DFT (r2SCAN) run on NbW2S6, S_W^0 (site 1 of 2) in a sheet, 27-atom cell finished: geometric thickness (center to center of the outermost atoms) = 3.195 Å, mean outward displacement of first-shell atoms from the defect site = 0.103 Å, maximum host-atom displacement = 0.154 Å
DFT (PBEsol) run on ZrNCl, V_N^0 in a sheet, 24-atom cell finished: geometric thickness (center to center of the outermost atoms) = 6.195 Å, mean outward displacement of first-shell atoms from the defect site = 0.025 Å, maximum host-atom displacement = 0.111 Å
DFT (PBE) run on BN, C substituting for N in a sheet, 11.1% C finished: geometric thickness (center to center of the outermost atoms) = 0.000 Å, mean dopant–neighbour distance over the 3 closest atoms = 1.515 Å, relative change in area per atom = 1.758 %
DFT (PBEsol) run on Sb2SeTe2, As_Te (6-fold site) in a sheet, 7.14% As finished: geometric thickness (center to center of the outermost atoms) = 7.267 Å, mean dopant–neighbour distance over the 6 closest atoms = 2.945 Å, relative change in area per atom = -0.796 %
DFT (PBE) run on Hg6Si2O7, Zn_Hg (site 2 of 2) in a sheet, 16.7% Zn finished: geometric thickness (center to center of the outermost atoms) = 4.451 Å, average distance from the impurity site to its closest neighbour = 1.881 Å, relative change in area per atom = -4.519 %
DFT (PBE) run on GeP, Ge_P^0 (site 3 of 3) in a sheet, 36-atom cell finished: geometric thickness (center to center of the outermost atoms) = 4.998 Å, mean outward displacement of first-shell atoms from the defect site = -0.052 Å, maximum host-atom displacement = 0.125 Å
DFT (PBE) run on ZnH2O2, V_H^0 in a sheet, 35-atom cell finished: geometric thickness (center to center of the outermost atoms) = 4.036 Å, mean outward displacement of first-shell atoms from the defect site = 0.127 Å, maximum host-atom displacement = 0.127 Å
DFT (PBEsol) run on AlSb, neutral Al-on-Sb antisite in a sheet, 36-atom cell finished: geometric thickness (center to center of the outermost atoms) = 6.436 Å, mean outward displacement of first-shell atoms from the defect site = -0.136 Å, maximum host-atom displacement = 0.255 Å
DFT (PBE) run on PtSe2, Bi_Pt in a sheet, 14.3% Bi finished: geometric thickness (center to center of the outermost atoms) = 2.906 Å, mean dopant–neighbour distance over the 6 closest atoms = 2.846 Å, relative change in area per atom = 1.646 %
PBE+D3(BJ) run on HfPtS4 (space group P2/m), nanosheet, 1 layer finished: geometric thickness (center to center of the outermost atoms) = 2.977 Å, a-axis length = 3.584 Å, cell parameter along the b axis = 5.898 Å
DFT (PBE) run on Zn2PI, V_Zn^0 (3-fold site) in a sheet, 36-atom cell finished: geometric thickness (center to center of the outermost atoms) = 3.874 Å, mean outward displacement of first-shell atoms from the defect site = -0.018 Å, maximum host-atom displacement = 0.079 Å
DFT (PBEsol) run on MoSe2, vanadium-on-molybdenum substitution in a sheet, 25% V finished: geometric thickness (center to center of the outermost atoms) = 3.371 Å, mean dopant–neighbour distance over the 6 closest atoms = 2.466 Å, relative change in area per atom = -0.049 %